Simulation summary

| Formula | Space group | Theory | Theoretical band gap [eV] | observed |
|---|---|---|---|---|
| KNaB10C2 | I4mm | an optimally tuned hybrid | 2.20 | - |
| 2H-zinc sulfide | - | DFT-HSE06 | 3.35 | band gap = 3.91 eV (2H, 2 K, gap at Gamma) |
| Nb3SBr7 | P3m1 | r2SCAN+rVV10 | 0.95 | - |
| ZnAlSbTe | Cc | DD-r2SCANH with spin-orbit coupling | 2.06 | - |
| tetragonal barium cyanamide | - | G0W0 with spin-orbit coupling | 4.68 | - |
| CsYTe2 | R3m | DFT-HSE06 | 2.05 | - |
| KAuS2 | P4/mbm | DFT-HSE06 | 2.04 | - |
| Mn3Br8 | C2/m | DFT-HSE06 | 0.25 | - |
| rock-salt barium polonide | - | r2SCAN+rVV10 | 1.74 | - |
| Cs3InP2 | Ibam | DFT-HSE06 | 1.43 | - |
| NaMgAl(CN2)F4 | Pnma | DD-r2SCANH | 8.37 | - |
| Tl2GeI4 | P2_12_12 | DFT-HSE06 | 2.64 | - |
| MgClF (magnesium chloride fluoride) | P4/nmm | DFT-r2SCAN | 5.58 | - |
| ZnGaBiTe | R3m | r2SCAN+rVV10 | 0.00 | - |
| CsSbF4 (cesium tetrafluoroantimonate(III)) | P2_1 | DD-r2SCANH with spin-orbit coupling | 7.74 | - |
| ordered Hg0.25Cd0.75Te0.5Se0.5 | C2/m | DFT-r2SCAN | 1.63 | - |